DFT results

## NbWB3 (Cmcm)
DFT-r2SCAN results
remark: metallic, and in good metals electrons carry most of the heat
Pugh ratio (K/G): 1.47
vl: 7.62 km s⁻¹
sound velocity vT (shear mode): 4.55 km s⁻¹
average acoustic velocity: 5.03 km s⁻¹
ΘD: 703 K
minimum lattice contribution to the thermal conductivity: 2.0 W/mK

## CF-type CaAl2O4
GW (G₀W₀@r²SCAN) results
theoretical VBM–CBM gap: 8.36 eV